Sr3CaAl8 (P3m1) | BEEF-vdW | D(E) averaged from about 0.4 eV below to about 0.4 eV above EF 0.489 states/eV per atom
(0 1 0)-oriented Ag5Cu surface (Cm), t_film = 5.6 Å | hybrid DFT (HSE06) (remark: doubtful) | D(E) averaged from about 0.2 eV below to about 0.2 eV above EF 0.295 states/eV per atom
In4Ga2PAs5 (Pm), neutral V(As) center (site 3 of 5), 24-atom simulation cell, with respect to the elemental phases | DFT (PBEsol) | defect formation energy 2.29 eV
ZrNbCGe (P-3m1), neutral Nb(Ge) center, 32-atom simulation cell, with respect to the elemental phases | DFT (r2SCAN) | defect formation energy 2.72 eV
(10-10)-oriented Y3Rh2PdIn3 surface (P-62m), t_film = 6.5 Å | rev-vdW-DF2 | D(E) averaged from about 0.2 eV below to about 0.2 eV above EF 0.710 states/eV per atom
(0 1 0)-oriented InGaAl3Sb5 surface (Cm), t_film = 8.8 Å | DFT (PBEsol) | valence band maximum below the vacuum level 4.78 eV
CsIF6 (R-3), O(F) center, 1 of 18 replaced | DFT-LDA (remark: doubtful: it includes the strain energy of another functional's geometry) | substitution energy E_sub 3.24 eV
Ga2AlP3 (C2) | PET-OMat-S (machine-learned potential) | volume 20.9 Å³ per atom
ZrPd5Ag2 (I4/mmm), neutral Pd(Ag) center, 32-atom simulation cell | DFT (r2SCAN) | average outward movement of the atoms coordinating the defect site -0.017 Å | maximum host-atom displacement 0.022 Å
Ga3Al2P3Sb2 (R3m), (11-20) surface, 8.1 Å film | optPBE-vdW (remark: doubtful: it includes the strain energy of another functional's geometry) | E_surf 0.61 J m-2
Ca2Mg2CuP3 (P63/mmc), neutral V(Ca) center, 48-atom simulation cell, with respect to the elemental phases | DFT (PBEsol) | defect formation energy 4.48 eV
Sc4C3 (I-43d), In(Sc) center, 1 of 16 replaced | DFT (r2SCAN) | cell length a 7.220 Å | average distance from the dopant site to its 3 nearest neighbors 2.281 Å | change in average atomic volume 0.643 %
NaAlSe2 (I-42d) | EV93 | mean electronic dielectric constant ε∞ 4.412 | orientationally averaged refractive index in the long-wavelength limit 2.100 | linear birefringence (e-ray index minus o-ray index) -0.026
InSn2 (I4/mmm) | TM | D(E) averaged from about 0.2 eV below to about 0.2 eV above EF 0.518 states/eV per atom
Ba3Sc2Bi4 (C2/m) | r2SCAN+SOC (remark: doubtful: it includes the strain energy of another functional's geometry) | enthalpy of formation -1.00 eV per atom
(1 1 0)-oriented IrCo2Ni2Al5 surface (P4mm), t_film = 8.2 Å | DFT (r2SCAN) | E_vac − EF 4.90 eV
(0 1 0)-oriented SrTaF7 surface (P21/m), t_film = 10.8 Å | hybrid DFT (HSE06) | EA 3.30 eV
Ta4Nb3WIr2 (Amm2) | r2SCAN+rVV10+SOC (remark: doubtful: it includes the strain energy of another functional's geometry) | enthalpy of formation -0.31 eV per atom
Zr3Pt3ZnAl2, (010)-oriented film, t_film ≈ 12 Å, surface ∥ parent {10-10}_hex, Cu replacing the outermost Pt | DFT (PBEsol) | D(E) averaged from about 0.2 eV below to about 0.2 eV above EF 0.785 states/eV per atom
(11-20)-oriented Fe3Co2Ni surface (P3m1), t_film = 6.1 Å | DFT (PBEsol) (remark: not the ground state) | E_vac − EF 4.31 eV
(1 1 0)-oriented Rh3Pt surface (P4/mmm), t_film = 5.7 Å | DFT (r2SCAN) (remark: doubtful) | D(E) averaged from about 0.2 eV below to about 0.2 eV above EF 1.410 states/eV per atom
Sr2Ca2Zn3 (R-3m) | PET-OMat-S (machine-learned potential) | G_VRH 10.48 GPa | aggregate Young's modulus Y (VRH) 26.86 GPa | C11 36.57 GPa | C12 17.14 GPa | C13 14.56 GPa | C33 24.03 GPa
Cd4HgZn3Se8 (Cm), neutral V(Se) center (site 5 of 8), 32-atom simulation cell | hybrid DFT (HSE06) | computed largest gap near EF 1.526 eV | computed HOMO-LUMO gap 1.526 eV
Nb4SiC2 (Cmcm), In substituting for Si, 1 in 6 | DFT (r2SCAN) | substitution energy E_sub 2.15 eV